DFT results

Formula, Symmetry, Theory, Remark, Maximum zone-center phonon frequency (no LO-TO splitting) [cm-1]
Nb2ZrTaW4Si4, Amm2, PET-MAD-S 1.6 (machine-learned potential), without LO-TO splitting, 439
Cd3 Ru2 Y1, P6/mmm, HSE06, without LO-TO splitting, 264
MoMnRuZn, F-43m, MACE-MPA-0 (machine-learned potential), without LO-TO splitting, 213
InSeCl7, P1, PET-MAD-S 1.6+D3(BJ) (machine-learned potential), without LO-TO splitting, 387
Fe3 Ni5, R3̄m, PET-OMat-S (machine-learned potential), without LO-TO splitting, 296
Be2 Hg1 Se5 Zn2, R3m, SevenNet-l3i5 (machine-learned potential), without LO-TO splitting, 514
Hf5Cr2N3, R-3m, PET-OMat-S (machine-learned potential), without LO-TO splitting, 493
In1 Pd2 Zn1, P6₃/mmc, GAM, without LO-TO splitting, 189